{"formula": "hydroxylated bixbyite Y2O3(111), with 3.1 bridging OH per nm²", "case": "etch step *Y + *OH + HF(g) + H2O(g) → *Y-F + H2O(g) + H2O(g) (HF turning OH into H2O, with H2O as the proton's relay), 1.94 nm² cell", "xc": "r2SCAN+rVV10", "length of the newly formed Y-F bond in the product [Å]": 2.35}